Relaxed structures from a DFT study of C on Al's site in InAl3As4 (P-43m)

They can include metastable forms and reference structures, such as a clean host or a free molecule. Learned potentials proposed many of the starting structures, and made any amorphous part.

A periodic cell (Al35As48CIn12, charge -2, atomic moments summing to 0.5 μB), relaxed in r2SCAN:
96
Lattice="5.7807 11.5614 5.7807 5.7807 5.7807 -11.5614 -5.7807 11.5614 -5.7807" pbc="T T T"
As 1.444 18.977 -15.679
Al 2.921 11.528 -14.388
Al -0.003 14.449 -14.428
Al 2.901 23.04 -14.354
As 1.521 15.851 -13.082
As 4.266 18.844 -13.06
As 4.324 12.96 -12.945
Al 2.9 14.453 -11.582
In 0.04 17.424 -11.613
Al 2.883 20.325 -11.617
Al 2.881 8.602 -11.46
In -0.008 11.561 -11.544
In 5.793 23.134 -11.52
In 5.793 11.388 -11.322
As 1.468 13.13 -10.076
As 4.293 15.836 -10.07
As -1.528 15.917 -10.093
As 1.536 18.888 -10.069
As 7.324 13.036 -9.99
As 7.31 18.843 -10.027
As 4.299 21.612 -10.025
As 7.312 24.608 -9.995
As 4.149 9.897 -9.739
Al 5.766 14.42 -8.667
Al -0.037 14.503 -8.69
Al 2.88 17.33 -8.698
Al 2.886 23.117 -8.67
Al -2.89 11.546 -8.642
Al 2.765 11.613 -8.647
Al 8.683 17.33 -8.625
Al 5.806 20.232 -8.638
C 4.341 9.097 -7.929
As 4.246 7.184 -7.497
As 7.237 9.926 -7.41
As 1.332 10.141 -7.297
As 4.265 13.042 -7.275
As -1.523 13.096 -7.296
As 1.501 15.84 -7.286
As 7.274 15.809 -7.275
As 4.254 18.844 -7.304
As 1.477 21.615 -7.293
As 4.26 24.623 -7.274
As 10.064 18.821 -7.22
As 7.314 21.591 -7.212
Al 3.181 8.966 -6.221
In 5.904 11.503 -5.87
Al 2.885 2.89 -5.761
Al 2.883 14.422 -5.786
Al 8.695 14.424 -5.782
In -0.015 17.338 -5.776
In 5.733 17.309 -5.796
Al 2.868 20.226 -5.792
In 0.068 5.842 -5.705
Al -2.883 8.658 -5.742
In -5.66 11.633 -5.675
In -0.105 11.573 -5.704
Al -2.925 14.363 -5.707
As 1.628 7.419 -4.352
As 4.315 10.089 -4.325
As 1.495 13.055 -4.261
As 7.293 13.069 -4.276
As -1.495 15.822 -4.277
As 4.252 15.808 -4.265
As 10.09 15.806 -4.322
As 1.515 18.835 -4.266
As 7.209 18.793 -4.253
As 4.248 21.606 -4.285
As -1.503 9.986 -4.189
Al -2.921 11.603 -2.959
Al 8.607 17.222 -2.973
Al 2.813 5.823 -2.902
Al 0.05 8.559 -2.856
Al 5.755 8.668 -2.92
Al 2.891 11.517 -2.913
Al -0.009 14.441 -2.875
Al 5.772 14.42 -2.883
Al 2.885 17.318 -2.865
Al 0.025 20.231 -2.865
Al 5.722 20.215 -2.871
Al -0.013 2.888 -2.828
As 4.263 7.285 -1.509
As 1.514 10.029 -1.487
As 4.253 13.043 -1.505
As 1.498 15.825 -1.475
As 7.249 15.811 -1.478
As -1.477 18.839 -1.506
As 4.258 18.815 -1.47
As 1.51 21.612 -1.468
As 1.506 4.255 -1.447
Al 2.892 8.647 0.026
In 0.017 11.578 -0.011
In 5.777 11.567 0.021
Al 2.908 14.453 0.023
As 4.282 10.048 1.533
As 7.282 13.072 1.545
As 4.304 15.842 1.52

A periodic cell (Al35As48CIn12, atomic moments summing to 0.5 μB), relaxed in r2SCAN:
96
Lattice="5.7807 11.5614 5.7807 5.7807 5.7807 -11.5614 -5.7807 11.5614 -5.7807" pbc="T T T"
As 1.335 19.034 -15.669
Al 2.901 11.557 -14.438
Al 0.003 14.453 -14.45
Al 2.827 17.403 -14.435
As 1.502 15.84 -13.059
As 4.22 24.595 -13.082
As 4.289 13.049 -13.04
In 0.014 11.58 -11.555
Al 2.894 14.449 -11.552
Al -2.878 14.467 -11.567
In 0 17.415 -11.621
Al 2.825 20.219 -11.618
In 5.769 23.139 -11.561
In 5.783 5.86 -11.496
Al 2.957 8.66 -11.499
In 5.787 11.518 -11.502
As -1.478 15.87 -10.091
As 4.275 15.851 -10.058
As 4.248 21.608 -10.094
As 1.551 13.039 -10.028
As 1.507 18.855 -10.047
As 7.293 24.627 -10.045
As 4.463 9.908 -9.882
Al 2.964 5.844 -8.689
Al 0 8.688 -8.663
C 5.778 8.677 -8.665
Al 8.601 11.504 -8.697
Al -2.899 11.563 -8.653
Al 0.005 14.454 -8.668
Al 5.784 14.469 -8.672
Al 2.894 17.348 -8.664
Al 8.671 17.351 -8.668
Al 5.787 20.245 -8.669
Al 2.895 23.115 -8.683
Al 2.957 11.508 -8.639
As 4.45 7.474 -7.453
As 7.097 9.908 -7.452
As 1.498 10.071 -7.274
As -1.551 13.099 -7.263
As 4.272 13.096 -7.289
As 7.288 15.848 -7.282
As 1.501 15.85 -7.277
As 4.268 18.875 -7.284
As 1.506 21.629 -7.281
As 4.272 24.63 -7.295
As 7.319 21.616 -7.247
In 0.02 5.797 -5.794
Al -2.896 8.688 -5.765
Al 2.953 8.7 -5.833
In 5.773 11.524 -5.842
In -0.019 11.584 -5.776
Al 8.67 14.448 -5.783
Al 2.891 14.468 -5.771
In 0 17.371 -5.775
In 5.786 17.366 -5.784
Al 2.885 20.247 -5.764
Al -2.951 14.478 -5.727
As 1.545 7.315 -4.315
As -1.538 10.096 -4.258
As 4.285 10.068 -4.274
As 7.286 13.038 -4.307
As 1.506 13.081 -4.272
As -1.502 15.847 -4.281
As 10.065 15.838 -4.283
As 4.286 15.856 -4.275
As 7.29 18.865 -4.263
As 4.278 21.637 -4.27
As 1.503 18.87 -4.246
Al 0.009 2.905 -2.894
Al 2.9 5.792 -2.906
Al 0.003 8.679 -2.895
Al 5.786 8.682 -2.886
Al 2.899 11.576 -2.893
Al 0.001 14.466 -2.891
Al 5.812 14.466 -2.909
Al 2.895 17.351 -2.88
Al -0.027 20.241 -2.863
As 1.509 4.295 -1.512
As 4.268 7.304 -1.513
As 1.506 10.074 -1.51
As -1.51 13.085 -1.514
As 4.289 13.094 -1.518
As 1.502 15.849 -1.502
As 7.334 15.879 -1.524
As 4.27 18.872 -1.5
As 1.477 21.651 -1.461
Al 2.891 8.687 -0.003
In -0.001 11.581 -0.001
In 5.786 11.583 0.003
Al 2.903 14.469 -0.003
As 1.508 7.306 1.506
As 4.275 10.071 1.505
As 1.516 13.086 1.504
As 7.302 13.084 1.51
As 4.292 15.855 1.498
As 4.28 13.084 4.267

A periodic cell (Al35As48CIn12, charge -1), relaxed in r2SCAN with forces of up to 0.11 eV/Å left:
96
Lattice="5.7807 11.5614 5.7807 5.7807 5.7807 -11.5614 -5.7807 11.5614 -5.7807" pbc="T T T"
As 1.415 18.952 -15.574
Al -0.003 14.465 -14.455
Al 2.873 17.353 -14.399
C 0.744 19.526 -13.747
As 4.199 24.577 -13.099
As 1.482 15.837 -13.046
In -0.014 11.598 -11.577
Al 2.879 14.459 -11.573
In -0.022 17.369 -11.563
Al 2.866 20.173 -11.568
In 5.754 23.136 -11.566
In 5.762 5.916 -11.475
Al 2.899 8.806 -11.529
In 5.637 11.523 -11.499
As 7.255 13.047 -10.074
As 1.466 13.111 -10.053
As 4.28 15.839 -10.058
As 4.253 21.602 -10.081
As -1.531 15.849 -10.039
As 1.512 18.817 -10.02
As 4.313 9.964 -9.947
Al 2.889 11.535 -8.786
Al 3.02 5.887 -8.718
Al 0.017 8.688 -8.664
Al 8.569 11.467 -8.704
Al -2.909 11.573 -8.656
Al 5.779 14.44 -8.671
Al 0.017 20.227 -8.666
Al 5.774 20.249 -8.683
Al 2.883 23.114 -8.696
Al -0.046 14.462 -8.638
Al 2.895 17.324 -8.644
Al 8.676 17.364 -8.646
As 4.6 7.452 -7.444
As 7.182 9.791 -7.379
As 1.514 10.093 -7.303
As 4.237 13.056 -7.331
As 1.491 15.836 -7.255
As 7.279 15.844 -7.289
As 4.276 18.864 -7.282
As 10.023 18.91 -7.271
As 1.503 21.63 -7.278
As 7.262 21.657 -7.318
As 4.239 24.65 -7.313
As -1.577 13.09 -7.226
Al 3.013 8.729 -5.886
In 5.768 11.487 -5.905
Al 2.88 2.922 -5.789
In 0.02 5.811 -5.806
Al -2.902 8.708 -5.778
In -0.004 11.572 -5.782
Al 2.905 14.442 -5.782
Al 8.661 14.441 -5.798
In -0.004 17.372 -5.762
In 5.809 17.376 -5.769
Al 2.893 20.25 -5.766
Al -2.991 14.498 -5.703
As 1.585 7.323 -4.356
As -1.51 10.076 -4.268
As 4.305 10.071 -4.273
As 7.27 13.021 -4.339
As 1.518 13.072 -4.271
As -1.494 15.837 -4.272
As 10.061 15.834 -4.307
As 4.288 15.855 -4.286
As 7.313 18.894 -4.283
As 4.278 21.64 -4.265
As 1.505 18.88 -4.243
Al 0.001 2.914 -2.874
Al -2.893 5.809 -2.91
Al 2.865 5.793 -2.887
Al 0.038 8.679 -2.933
Al 2.918 11.577 -2.891
Al 0.01 14.445 -2.879
Al 5.827 14.474 -2.925
Al 2.897 17.35 -2.884
Al -0.036 20.242 -2.854
As 7.35 15.917 -1.55
As 1.46 4.33 -1.477
As -1.499 7.317 -1.539
As 4.268 7.299 -1.511
As 1.534 10.059 -1.515
As -1.475 13.059 -1.492
As 4.303 13.106 -1.515
As 1.502 15.852 -1.501
As 4.262 18.882 -1.511
As 1.454 21.681 -1.453
Al 2.88 8.656 0.013
In 0.026 11.554 0.006
In 5.776 11.575 0.012
Al 2.906 14.473 0
As 4.26 10.067 1.514
As 1.521 13.083 1.507
As 7.284 13.092 1.507
As 4.297 15.866 1.491
As 1.492 18.869 1.487

A periodic cell (Al17As24CIn6, charge -2, atomic moments summing to 0.3 μB), relaxed in r2SCAN with forces of up to 0.14 eV/Å left:
48
Lattice="-5.7807 -5.7807 5.7807 -5.7807 5.7807 5.7807 -5.7807 0 -11.5614" pbc="T T T"
Al -8.62 -0.01 -8.634
As -7.129 1.537 -7.435
As -10.026 -1.528 -7.232
In -5.76 0.026 -5.819
Al -8.564 2.841 -5.848
In -11.498 -5.756 -5.721
Al -8.693 -2.943 -5.689
In -11.573 -0.088 -5.656
As -7.247 -1.502 -4.278
As -9.971 1.485 -4.283
As -13.028 4.25 -4.259
As -10.134 -4.244 -4.098
As -12.916 -1.683 -4.093
C -11.521 -3.107 -2.875
Al -14.37 -0.065 -2.938
Al -2.847 -0.001 -2.882
Al -11.522 2.836 -2.878
Al -8.668 -0.058 -2.826
As -10.124 -1.678 -1.674
As -7.243 -4.289 -1.501
As -15.789 -1.502 -1.478
As -4.234 -1.523 -1.499
As -13.065 1.472 -1.476
As -7.237 1.496 -1.511
As -10.014 4.246 -1.498
Al -8.676 -2.845 -0.069
In -11.456 -0.089 -0.106
In -5.746 -0.012 0.019
Al -8.625 2.867 0.007
As -9.999 -4.276 1.493
As -13.015 -1.517 1.475
As -7.266 -1.523 1.513
As -10.028 1.47 1.487
As -4.235 1.49 1.531
As -7.236 4.259 1.523
Al -11.516 -2.889 2.882
Al -5.743 -2.896 2.92
Al -14.42 -0.009 2.883
Al -8.63 -0.006 2.899
Al -11.529 2.877 2.872
Al -5.73 2.876 2.937
As -7.258 -4.278 4.31
As -9.985 -1.524 4.294
As -7.231 1.468 4.317
In -11.507 -0.014 5.783
Al -8.632 2.865 5.8
Al -8.584 -2.855 5.871
As -10.022 1.495 7.313

A periodic cell (Al17As24CIn6, charge -2, atomic moments summing to 0.4 μB), relaxed in r2SCAN with forces of up to 0.36 eV/Å left:
48
Lattice="-5.7807 -5.7807 5.7807 -5.7807 5.7807 5.7807 -5.7807 0 -11.5614" pbc="T T T"
Al -8.696 -0.038 -8.638
As -7.336 1.62 -7.45
As -10.014 -1.586 -7.211
As -10.092 4.28 -7.224
In -5.767 0.11 -5.939
Al -8.669 2.864 -5.787
In -11.469 -5.698 -5.653
Al -8.648 -3.01 -5.675
In -11.54 -0.193 -5.591
As -7.217 -1.448 -4.346
As -13.044 4.276 -4.256
As -10.009 1.46 -4.238
As -10.124 -4.147 -4.088
As -13.136 -1.699 -4.099
C -12.032 -2.926 -2.894
Al -2.87 0.001 -2.897
Al -11.531 2.865 -2.878
Al -14.447 -0.038 -2.838
Al -8.605 -0.042 -2.815
As -10.004 -1.597 -1.62
As -7.245 -4.277 -1.533
As -4.229 -1.532 -1.501
As -13.019 1.465 -1.486
As -7.215 1.542 -1.511
As -9.999 4.29 -1.549
Al -8.625 -2.812 -0.063
In -11.423 -0.102 -0.09
In -5.78 -0.032 -0.013
Al -8.644 2.896 -0.013
As -9.993 -4.274 1.446
As -13.002 -1.536 1.458
As -7.237 -1.524 1.546
As -10.018 1.492 1.493
As -4.296 1.459 1.516
As -7.251 4.253 1.529
Al -11.5 -2.898 2.843
Al -14.418 0.041 2.77
Al -11.531 2.906 2.848
Al -8.624 0.007 2.904
Al -5.764 2.847 2.949
Al -5.756 -2.912 2.951
As -7.272 -4.31 4.318
As -10.024 -1.508 4.257
As -7.217 1.412 4.383
Al -8.687 -2.919 5.804
In -11.534 -0.006 5.77
Al -8.628 2.862 5.813
As -10.038 1.49 7.317

A periodic cell (Al17As24CIn6, charge +1), relaxed in HSE06:
48
Lattice="-5.7807 -5.7807 5.7807 -5.7807 5.7807 5.7807 -5.7807 0 -11.5614" pbc="T T T"
Al -8.584 0.081 -8.744
As -7.047 1.719 -7.477
In -5.744 0.068 -5.843
Al -8.591 2.98 -5.821
In -11.594 -5.712 -5.723
Al -8.753 -2.805 -5.74
In -11.518 -0.058 -5.736
As -7.268 -1.45 -4.334
As -10.018 1.538 -4.342
As -10.295 -4.063 -4.084
As -12.826 -1.685 -4.079
Al -8.753 -0.052 -2.961
C -11.566 -2.877 -2.886
Al -2.891 -0.004 -2.89
Al -11.564 2.886 -2.893
Al -14.374 -0.049 -2.82
Al -5.824 2.89 -2.838
As -10.299 -1.687 -1.7
As -7.267 -4.267 -1.505
As -15.856 -1.453 -1.452
As -4.275 -1.525 -1.516
As -7.35 1.428 -1.511
As -10.064 4.253 -1.488
As -13.106 1.538 -1.438
Al -8.75 -2.944 -0.058
In -11.607 -0.058 -0.046
In -5.786 -0.021 -0.013
Al -8.668 2.856 0.013
As -7.323 -1.536 1.441
As -10.088 -4.262 1.534
As -10.067 1.43 1.464
As -4.299 1.512 1.505
As -7.286 4.258 1.516
As -13.112 -1.429 1.564
Al -5.744 -2.891 2.839
Al -11.556 2.884 2.839
Al -8.674 -0.047 2.89
Al -5.791 2.881 2.942
Al -14.543 0.081 2.963
As -4.232 -1.431 4.218
As -7.259 -4.261 4.252
As -10.022 -1.539 4.338
As -7.281 1.428 4.318
Al -8.597 -2.942 5.843
In -11.558 -0.021 5.789
Al -8.676 2.855 5.772
As -10 1.428 7.292
As -7.279 4.259 7.266

A periodic cell (Al17As24CIn6, net moment 1 μB), relaxed in HSE06:
48
Lattice="-5.7807 -5.7807 5.7807 -5.7807 5.7807 5.7807 -5.7807 0 -11.5614" pbc="T T T"
Al -8.6 0.073 -8.697
As -7.095 1.684 -7.459
As -10.022 -1.461 -7.314
In -5.772 0.07 -5.849
Al -8.601 2.929 -5.832
In -11.565 -5.712 -5.719
Al -8.743 -2.856 -5.727
In -11.539 -0.073 -5.716
As -7.269 -1.463 -4.326
As -10.023 1.521 -4.32
As -10.254 -4.097 -4.103
As -12.881 -1.671 -4.101
C -11.572 -2.886 -2.886
Al -14.382 -0.06 -2.855
Al -8.744 -0.062 -2.925
Al -2.891 0.007 -2.889
Al -11.564 2.882 -2.892
Al -5.812 2.893 -2.862
As -10.248 -1.671 -1.678
As -7.276 -4.267 -1.509
As -15.853 -1.468 -1.46
As -4.276 -1.517 -1.512
As -13.099 1.52 -1.459
As -7.333 1.45 -1.513
As -10.063 4.27 -1.501
Al -8.742 -2.903 -0.066
In -11.581 -0.071 -0.064
In -5.787 -0.009 -0.005
Al -8.672 2.872 0.002
As -10.078 -4.262 1.513
As -13.102 -1.457 1.535
As -7.315 -1.522 1.462
As -10.07 1.449 1.46
As -4.292 1.511 1.511
As -7.285 4.268 1.513
Al -11.559 2.886 2.846
Al -5.755 -2.886 2.861
Al -8.674 -0.021 2.891
Al -14.528 0.075 2.914
Al -5.788 2.884 2.936
As -7.267 -4.26 4.271
As -10.03 -1.528 4.315
As -7.274 1.444 4.324
Al -8.607 -2.906 5.85
In -11.556 -0.009 5.78
Al -8.672 2.869 5.782
As -10.015 1.45 7.296
As -7.28 4.274 7.277

A periodic cell (Al17As24CIn6, charge -1), relaxed in HSE06:
48
Lattice="-5.7807 -5.7807 5.7807 -5.7807 5.7807 5.7807 -5.7807 0 -11.5614" pbc="T T T"
Al -8.618 0.047 -8.659
As -7.145 1.639 -7.45
As -10.025 -1.504 -7.29
As -10.069 4.292 -7.256
In -5.785 0.066 -5.87
Al -8.611 2.873 -5.847
In -11.533 -5.717 -5.719
Al -8.713 -2.913 -5.727
In -11.555 -0.1 -5.701
As -7.255 -1.479 -4.33
As -10.022 1.497 -4.306
As -13.055 4.28 -4.28
As -10.194 -4.14 -4.129
As -12.945 -1.662 -4.133
C -11.566 -2.898 -2.893
Al -14.395 -0.071 -2.895
Al -8.713 -0.071 -2.9
Al -2.885 0.007 -2.897
Al -11.554 2.871 -2.9
Al -5.787 2.889 -2.901
As -10.166 -1.659 -1.662
As -7.268 -4.281 -1.523
As -4.271 -1.515 -1.513
As -13.08 1.495 -1.492
As -7.302 1.471 -1.526
As -10.047 4.276 -1.522
Al -8.707 -2.875 -0.075
In -11.545 -0.094 -0.095
In -5.783 -0.005 -0.005
Al -8.667 2.874 -0.014
As -10.068 1.456 1.449
As -10.053 -4.269 1.482
As -13.078 -1.495 1.494
As -7.293 -1.519 1.484
As -4.279 1.5 1.51
As -7.277 4.269 1.5
Al -11.551 2.882 2.843
Al -5.761 -2.894 2.886
Al -8.661 -0.001 2.882
Al -14.494 0.053 2.857
Al -5.782 2.877 2.921
As -7.277 -4.27 4.285
As -10.032 -1.519 4.276
As -7.259 1.451 4.325
Al -8.624 -2.876 5.84
In -11.543 -0.007 5.767
Al -8.66 2.875 5.784
As -10.026 1.47 7.293

A periodic cell (Al17As24CIn6, charge -2, net moment 1 μB), relaxed in HSE06 with forces of up to 0.14 eV/Å left:
48
Lattice="-5.7807 -5.7807 5.7807 -5.7807 5.7807 5.7807 -5.7807 0 -11.5614" pbc="T T T"
As -7.204 1.364 -7.539
As -10.045 -1.6 -7.187
Al -8.302 3.142 -6.258
In -5.658 0.013 -5.862
Al -8.619 -3.037 -5.72
In -11.478 -5.727 -5.619
In -11.44 -0.162 -5.468
As -9.867 1.586 -4.373
As -7.228 -1.466 -4.349
As -13.038 4.191 -4.289
As -10.075 -4.176 -4.125
As -13.155 -1.681 -3.966
Al -8.671 -0.011 -2.883
Al -2.854 -0.01 -2.886
Al -11.48 2.778 -2.938
C -12.93 -2.505 -2.183
As -10.041 -1.637 -1.686
As -9.974 4.231 -1.573
As -4.24 -1.541 -1.523
As -12.995 1.446 -1.502
As -7.216 1.489 -1.523
Al -8.641 -2.825 -0.109
In -11.386 -0.114 -0.114
In -5.778 -0.057 -0.016
Al -8.625 2.861 -0.02
As -12.957 -1.531 1.441
As -9.966 -4.268 1.46
As -7.266 -1.542 1.518
As -4.309 1.421 1.539
As -10.007 1.473 1.49
As -7.253 4.227 1.527
Al -14.416 -0.008 2.749
Al -11.537 2.881 2.831
Al -11.5 -2.916 2.86
Al -2.938 -0.153 2.855
Al -8.632 -0.023 2.914
Al -5.789 -2.907 2.95
Al -5.799 2.804 2.967
As -13.024 1.466 4.232
As -7.267 -4.32 4.349
As -10.006 -1.545 4.313
As -4.4 4.328 4.275
As -7.208 1.325 4.416
In -11.546 -0.023 5.778
Al -8.63 2.834 5.76
Al -8.667 -2.961 5.872
As -10.081 1.53 7.279
Al -8.745 0.031 8.71

A periodic cell (Al17As24CIn6, charge -3), relaxed in HSE06 with forces of up to 0.11 eV/Å left:
48
Lattice="-5.7807 -5.7807 5.7807 -5.7807 5.7807 5.7807 -5.7807 0 -11.5614" pbc="T T T"
As -7.233 1.329 -7.515
As -10.072 -1.621 -7.16
Al -8.382 3.12 -6.286
In -5.629 0.017 -5.914
Al -8.611 -3.036 -5.714
In -11.534 -5.683 -5.583
In -11.473 -0.197 -5.387
As -7.19 -1.464 -4.362
As -9.842 1.598 -4.391
As -13.051 4.181 -4.271
As -10.063 -4.171 -4.105
As -13.213 -1.737 -3.922
Al -11.457 2.775 -2.953
Al -8.619 0.014 -2.898
Al -2.85 -0.003 -2.898
C -13.236 -2.614 -2.229
As -9.981 -1.601 -1.698
As -9.933 4.205 -1.591
As -4.223 -1.542 -1.523
As -12.983 1.454 -1.509
As -7.161 1.495 -1.528
Al -8.617 -2.804 -0.113
In -11.388 -0.131 -0.137
In -5.734 -0.042 0.005
Al -8.6 2.85 -0.036
As -9.951 -4.263 1.444
As -12.963 -1.54 1.411
As -7.241 -1.534 1.521
As -9.996 1.467 1.471
As -7.247 4.238 1.511
As -4.287 1.429 1.577
Al -14.392 -0.015 2.74
Al -11.485 -2.895 2.832
Al -11.517 2.883 2.821
Al -2.948 -0.189 2.909
Al -8.607 -0.002 2.91
Al -5.781 -2.913 2.959
Al -5.794 2.831 2.978
As -13.012 1.476 4.226
As -7.295 -4.297 4.347
As -10.005 -1.524 4.29
As -4.469 4.386 4.318
As -7.178 1.332 4.41
In -11.534 -0.009 5.772
Al -8.609 2.822 5.753
Al -8.687 -2.939 5.869
As -10.066 1.528 7.285
Al -8.748 0.011 8.738

A periodic cell (Al17As24CIn6, charge +1), relaxed in DD-RSH-CAM with forces of up to 0.11 eV/Å left:
48
Lattice="-5.7807 -5.7807 5.7807 -5.7807 5.7807 5.7807 -5.7807 0 -11.5614" pbc="T T T"
Al -8.581 0.084 -8.742
As -7.047 1.722 -7.479
In -5.745 0.067 -5.842
Al -8.587 2.978 -5.822
In -11.593 -5.714 -5.724
Al -8.757 -2.807 -5.739
In -11.518 -0.058 -5.736
As -7.273 -1.454 -4.331
As -10.013 1.541 -4.34
As -10.296 -4.06 -4.082
As -12.826 -1.687 -4.076
Al -8.756 -0.053 -2.959
C -11.567 -2.877 -2.886
Al -2.891 -0.003 -2.89
Al -11.563 2.885 -2.893
Al -14.371 -0.051 -2.822
Al -5.825 2.89 -2.838
As -10.299 -1.689 -1.702
As -7.271 -4.263 -1.509
As -15.851 -1.457 -1.455
As -4.272 -1.528 -1.52
As -7.354 1.43 -1.514
As -10.06 4.25 -1.492
As -13.11 1.541 -1.441
Al -8.753 -2.942 -0.061
In -11.607 -0.058 -0.045
In -5.785 -0.02 -0.012
Al -8.668 2.857 0.013
As -7.326 -1.539 1.443
As -10.086 -4.258 1.537
As -10.063 1.433 1.467
As -4.295 1.516 1.509
As -7.289 4.255 1.52
As -13.117 -1.432 1.568
Al -5.743 -2.891 2.838
Al -11.556 2.884 2.837
Al -8.674 -0.048 2.89
Al -5.791 2.881 2.944
Al -14.545 0.083 2.961
As -7.262 -4.257 4.248
As -4.227 -1.433 4.214
As -10.019 -1.543 4.336
As -7.285 1.43 4.315
Al -8.594 -2.94 5.845
In -11.559 -0.02 5.789
Al -8.677 2.855 5.772
As -9.997 1.43 7.295
As -7.283 4.255 7.269

A periodic cell (Al17As24CIn6, net moment 1 μB), relaxed in DD-RSH-CAM:
48
Lattice="-5.7807 -5.7807 5.7807 -5.7807 5.7807 5.7807 -5.7807 0 -11.5614" pbc="T T T"
Al -8.598 0.075 -8.696
As -7.094 1.687 -7.462
As -10.018 -1.464 -7.319
In -5.772 0.069 -5.848
Al -8.598 2.928 -5.833
In -11.565 -5.713 -5.719
Al -8.746 -2.857 -5.726
In -11.539 -0.073 -5.717
As -7.273 -1.466 -4.323
As -10.019 1.525 -4.318
As -10.254 -4.094 -4.1
As -12.881 -1.673 -4.098
C -11.572 -2.886 -2.886
Al -14.38 -0.061 -2.856
Al -8.746 -0.063 -2.924
Al -2.891 0.008 -2.889
Al -11.564 2.881 -2.892
Al -5.813 2.893 -2.861
As -10.248 -1.673 -1.681
As -7.279 -4.264 -1.513
As -15.849 -1.47 -1.463
As -4.273 -1.52 -1.515
As -13.103 1.524 -1.461
As -7.337 1.452 -1.517
As -10.059 4.266 -1.504
Al -8.744 -2.902 -0.068
In -11.582 -0.07 -0.063
In -5.787 -0.009 -0.005
Al -8.671 2.872 0.002
As -10.075 -4.258 1.516
As -13.106 -1.459 1.539
As -7.319 -1.526 1.464
As -10.067 1.451 1.462
As -4.288 1.514 1.514
As -7.288 4.265 1.517
Al -11.559 2.886 2.845
Al -5.755 -2.886 2.86
Al -8.674 -0.022 2.891
Al -14.53 0.077 2.913
Al -5.788 2.884 2.937
As -7.27 -4.256 4.268
As -10.026 -1.532 4.313
As -7.278 1.447 4.321
In -11.556 -0.009 5.78
Al -8.672 2.869 5.782
Al -8.605 -2.904 5.852
As -10.011 1.452 7.3
As -7.284 4.271 7.281

A periodic cell (Al17As24CIn6, charge -1), relaxed in DD-RSH-CAM:
48
Lattice="-5.7807 -5.7807 5.7807 -5.7807 5.7807 5.7807 -5.7807 0 -11.5614" pbc="T T T"
Al -8.617 0.053 -8.659
As -7.146 1.649 -7.452
As -10.024 -1.505 -7.298
As -10.062 4.29 -7.253
In -5.788 0.063 -5.87
Al -8.617 2.867 -5.839
In -11.535 -5.718 -5.716
Al -8.706 -2.91 -5.737
In -11.562 -0.1 -5.71
As -7.259 -1.486 -4.321
As -10.031 1.489 -4.298
As -10.184 -4.133 -4.131
As -12.946 -1.663 -4.129
C -11.564 -2.9 -2.898
Al -14.398 -0.069 -2.897
Al -8.707 -0.066 -2.896
Al -2.885 0.009 -2.898
Al -11.556 2.877 -2.899
As -10.162 -1.664 -1.672
As -7.277 -4.274 -1.524
As -4.263 -1.522 -1.52
As -13.074 1.489 -1.496
As -7.295 1.477 -1.523
As -10.043 4.276 -1.524
Al -8.709 -2.869 -0.072
In -11.531 -0.095 -0.092
In -5.776 -0.008 -0.008
Al -8.667 2.876 -0.016
As -10.053 -4.269 1.48
As -13.079 -1.497 1.491
As -7.292 -1.517 1.485
As -1.503 -1.503 1.504
As -10.057 1.462 1.459
As -4.278 1.505 1.51
As -7.283 4.261 1.508
Al -11.551 2.879 2.847
Al -11.565 -2.891 2.877
Al -5.764 -2.896 2.886
Al -8.665 -0.009 2.885
Al -14.492 0.053 2.857
Al -5.778 2.88 2.925
As -7.278 -4.27 4.284
As -10.037 -1.522 4.281
As -7.271 1.458 4.313
Al -8.623 -2.877 5.84
In -11.552 -0.008 5.769
Al -8.662 2.873 5.785
As -10.03 1.47 7.291

A periodic cell (Al17As24CIn6, charge -2, net moment 1 μB), relaxed in DD-RSH-CAM with forces of up to 0.13 eV/Å left:
48
Lattice="-5.7807 -5.7807 5.7807 -5.7807 5.7807 5.7807 -5.7807 0 -11.5614" pbc="T T T"
As -7.199 1.366 -7.547
As -10.044 -1.603 -7.188
Al -8.304 3.135 -6.257
In -5.658 0.014 -5.864
Al -8.621 -3.037 -5.719
In -11.476 -5.726 -5.615
In -11.441 -0.165 -5.464
As -9.863 1.591 -4.375
As -7.231 -1.466 -4.349
As -13.041 4.188 -4.287
As -10.079 -4.166 -4.115
As -13.154 -1.684 -3.962
Al -8.671 -0.009 -2.885
Al -2.853 -0.009 -2.886
Al -11.479 2.778 -2.939
C -12.926 -2.5 -2.176
As -10.042 -1.643 -1.696
As -7.246 -4.314 -1.552
As -9.971 4.228 -1.575
As -4.238 -1.545 -1.527
As -12.998 1.448 -1.503
As -7.218 1.491 -1.525
Al -8.642 -2.825 -0.112
In -11.386 -0.115 -0.116
In -5.776 -0.058 -0.015
Al -8.624 2.861 -0.02
As -12.962 -1.533 1.442
As -9.963 -4.265 1.461
As -7.27 -1.544 1.519
As -4.305 1.424 1.543
As -10.006 1.475 1.491
As -7.254 4.224 1.531
Al -14.419 -0.007 2.749
Al -11.538 2.881 2.83
Al -11.501 -2.916 2.859
Al -2.938 -0.154 2.858
Al -8.632 -0.024 2.913
Al -5.791 -2.907 2.95
Al -5.798 2.802 2.969
As -7.268 -4.319 4.349
As -10.004 -1.549 4.311
As -4.396 4.327 4.273
As -7.209 1.323 4.416
In -11.546 -0.024 5.778
Al -8.63 2.833 5.758
Al -8.664 -2.958 5.874
As -10.08 1.534 7.28
Al -8.746 0.033 8.707
